At the HSE06 level, Bi on Zn's site in MgZnO2 (Pmc21) (an ordered alloy) (remark: spin-orbit coupling matters here, and is left out; the host's gap may be too narrow) shows a (2+/3+) charge transition level above the VBM of 0.35 eV, a (2+/3+) charge transition level below the CBM of 3.52 eV, a (+/2+) charge transition level above the VBM of 0.75 eV and a (+/2+) charge transition level below the CBM of 3.11 eV.
According to r²SCAN, a pair made of a Be substitutional on Al and the Al vacancy (Be_Al–V_Al) in wurtzite aluminium nitride (P6_3mc) (lowest formation energy configuration for each q) (remark: the spin is unsure; the pair may not be bound; not checked against measurements) has a (2-/-) charge transition level above the VBM of 1.83 eV, a linear pressure coefficient of ε(-1/-2) − E_VBM of 6 meV/GPa and a pressure derivative of the (-1/-2) level depth below the conduction-band minimum of 36 meV/GPa.
At the r2SCAN with HSE06 band edges + a hydrogenic model with r2SCAN's band mass level, interstitial Na in MgZn7Se8 (F-43m) (an ordered alloy) (remark: a lower state may be missing; the host's gap may be too narrow) shows a (0/+) charge transition level above the VBM of 2.47 eV and a (0/+) charge transition level below the CBM of 0.02 eV.
At the DD-r2SCAN level, Cu on In's site in zinc-blende InP (F-43m) (net spin 2 μB at charge 0 and 1 μB at charge -1) shows a (-/0) charge transition level above the VBM of 0.33 eV and a (-/0) charge transition level below the CBM of 1.15 eV. In the lab, InP (F-43m) shows a defect level above the valence band of 0.06 eV (for Cu, acceptor).
At the r2SCAN+rVV10 + SOC level, a single nickel adatom on a free-standing 2H-MoS2 monolayer compressed biaxially by 2% (remark: such values missed their lab check) shows a (0/+) charge transition level above the VBM of -0.05 eV, a (0/+) charge transition level below the CBM of 1.97 eV, an ε(+1/0) − E_vac of -6.08 eV, a (-/0) charge transition level above the VBM of 2.22 eV, a (-/0) charge transition level below the CBM of -0.30 eV and an ε(0/-1) − E_vac of -3.81 eV.
At the HSE06 level, Cd replacing B next to a vacant N site in a free-standing h-BN monolayer (remark: the electrons may not be bound; such values missed their lab check) shows a (2-/-) charge transition level above the VBM of 6.58 eV and an ε(-1/-2) − E_vac of 0.01 eV.
According to HSE06, the N dopant at the O site of amorphous Ga-Zn-O with cation ratio Ga:Zn = 5:1 (mean for 4 sites with 2 gallium and 1 zinc next to the oxygen being replaced) (remark: a learned potential made the glass; not checked against measurements, and a related check on crystals missed) has a (-/+) charge transition level above the VBM of 1.89 eV.
According to r²SCAN, an Ir substitutional on Zr (Ir_Zr) in monoclinic zirconium(IV) oxide (total spin moment of 1 μB in the -4 charge state and 0 μB in the -5 charge state) (remark: it has rearranged away from the named sites; one charge is never the lowest (negative U); this method missed its lab check) has a (5-/4-) charge transition level above the VBM of 3.55 eV and a (5-/4-) charge transition level below the CBM of 0.61 eV.
According to HSE06, a Mo substitutional on Ge (Mo_Ge) in ordered GeSe0.75S0.25 (P-1) (ordered alloy, 2i site coordinated by 1 S and 2 Se, mean distance 2.53 Å) (remark: less sure for a partly filled d or f shell; a charge may not be stable) has a (2-/-) charge transition level above the VBM of 1.32 eV and a (2-/-) charge transition level below the CBM of 0.14 eV.
At the HSE06 + a hydrogenic model with r2SCAN's band mass level, a C substitutional on P (C_P) in ordered In0.25Al0.75P (P-43m) (atomically ordered alloy) (remark: the host's gap may be too narrow; not checked against measurements) shows a (-/0) charge transition level above the VBM of 0.14 eV and a (-/0) charge transition level below the CBM of 2.26 eV.
At the HSE06 level, a Cd substitutional on Be (Cd_Be) in wurtzite beryllium monoxide (P6_3mc) (remark: a charge may not be stable; the host's gap may be too narrow) shows a (-/0) charge transition level above the VBM of 8.07 eV, a (-/0) charge transition level below the CBM of 1.50 eV, a (2-/-) charge transition level above the VBM of 8.15 eV and a (2-/-) charge transition level below the CBM of 1.42 eV.
According to HSE06, C on Se's site in monoclinic As2Se3 (P21/c) (on the 4e site with 2 As neighbours at a mean 2.41 Å) (remark: a lower state may be missing; a charge may not be stable) has a (0/2+) charge transition level above the VBM of 0.23 eV and a (0/2+) charge transition level below the CBM of 1.81 eV.
According to r²SCAN, a pair made of substitutional Ge and an interstitial N atom (Ge_Si–N_i) in elemental silicon-I (N↑ − N↓ equivalent to 1 μB at q = 0 and 0 μB at q = -1, higher-lying local minimum at q = 0) (remark: this method missed its lab check) has a (-/0) charge transition level above the VBM of 0.14 eV and a (-/0) charge transition level below the CBM of 0.63 eV.
At the DD-r2SCAN level, Zn on Cu's site next to interstitial H in Cu2O (Pn-3m) (in its lowest form at each charge) (remark: not checked against measurements) shows a (0/+) charge transition level above the VBM of 0.49 eV, a linear pressure coefficient of ε(+1/0) − E_VBM of -2 meV/GPa and a pressure derivative of the (+1/0) level depth below the conduction-band minimum of 23 meV/GPa.
According to HSE06, an Au substitutional on In (Au_In) in ordered In0.75Al0.25As (P-43m) (atomically ordered alloy) (remark: spin-orbit coupling matters here, and is left out; less sure for a partly filled d or f shell; a charge may not be stable) has a (2-/-) charge transition level above the VBM of 0.97 eV and a (2-/-) charge transition level below the CBM of 0.06 eV.
At the rev-vdW-DF2 level, Co_Mo with an adjacent Te vacancy in freestanding single-layer 2H-MoTe2 (remark: such values missed their lab check) shows a (2-/-) charge transition level above the VBM of 1.29 eV, a (2-/-) charge transition level below the CBM of -0.18 eV and an ε(-1/-2) − E_vac of -3.79 eV.
At the DD-RSH-CAM level, an O substitutional on As (O_As) in luzonite Ga0.75Al0.25As (P-43m) (atomically ordered alloy) (remark: this method missed its lab check) shows a (-/+) charge transition level above the VBM of 1.03 eV and a (-/+) charge transition level below the CBM of 0.87 eV.
According to r²SCAN, Mg on Si's site next to interstitial C in 4H-SiC (P63mc) (in its lowest form at each charge) (remark: not checked against measurements) has a (-/0) charge transition level above the VBM of 1.47 eV, a linear pressure coefficient of ε(0/-1) − E_VBM of 2 meV/GPa and a pressure derivative of the (0/-1) level depth below the conduction-band minimum of 0 meV/GPa.
According to HISS, a pair made of a Ge substitutional on Si and an interstitial Na atom (Ge_Si–Na_i) in quartz (silicon(IV) oxide) (P3_221) (N↑ − N↓ equivalent to 0 μB at q = +1 and 1 μB at q = 0, higher-lying local minimum at q = 0) (remark: one charge is never the lowest (negative U); this method missed its lab check) has a (0/+) charge transition level above the VBM of 7.02 eV and a (0/+) charge transition level below the CBM of 1.96 eV.
At the r2SCAN with HSE06 band edges level, an interstitial Cl atom (Cl_i) in LiNbO3-type lithium metatantalate (remark: a lower state may be missing; the guest may have taken a host atom's site; an unsure finite-size correction; the host's gap is unsure) shows a (3+/5+) charge transition level above the VBM of 1.19 eV.
According to HSE06, a Fe substitutional on Bi (Fe_Bi) in rhombohedral dibismuth tritelluride (remark: not converged with the cell's size; spin-orbit coupling matters here, and is left out; less sure for a partly filled d or f shell; this method missed its lab check) has a (-/0) charge transition level above the VBM of 0.03 eV and a (-/0) charge transition level below the CBM of 0.83 eV.
At the G0W0@r2SCAN + r2SCAN relaxation energies level, interstitial Pt in HfSiO4 (I41/amd) (remark: a lower state may be missing; spin-orbit coupling matters here, and is left out; less sure for a partly filled d or f shell; the host's gap may be too narrow; not converged with the cell's size; not checked against measurements) shows a (2-/0) charge transition level above the VBM of 5.57 eV and a (4-/2-) charge transition level above the VBM of 7.11 eV.
According to G0W0@r2SCAN + r2SCAN relaxation energies, Nb on Ga's site in Ga7AlAs8 (F-43m) (an ordered alloy, on the 4a site with 4 As neighbours at a mean 2.46 Å) (remark: spin-orbit coupling matters here, and is left out; less sure for a partly filled d or f shell; a charge may not be stable; not converged with the cell's size; not checked against measurements) has a (+/2+) charge transition level above the VBM of 0.17 eV.
According to HSE06 on r2SCAN geometries, an extra Au atom in organosilicate glass (SiCOH) with one methyl group to each Si (most stable site in each amorphous cell, cell-averaged) (remark: not checked against measurements; the glass is a bond-switching model) has a (+/2+) charge transition level above the VBM of 0.04 eV, a (0/+) charge transition level above the VBM of 3.16 eV and a (-/0) charge transition level above the VBM of 3.83 eV.